Simulation summary

* cerium bismuth nitride (Ce2BiN2) in I4/mmm, tetragonal: DFT (r2SCAN) volume per atom 21.7 Å³ per atom
* hafnium zirconium mercury boride (Hf2ZrHgB4) in P-6m2, hexagonal: DFT (r2SCAN) volume per atom 12.9 Å³ per atom
* thorium platinum germanide (ThPtGe) in P6_3/mmc, hexagonal: DFT (r2SCAN) volume per atom 21.9 Å³ per atom
* Re-Pt compound RePt4 in I4/m, tetragonal: DFT (r2SCAN) volume per atom 15.0 Å³ per atom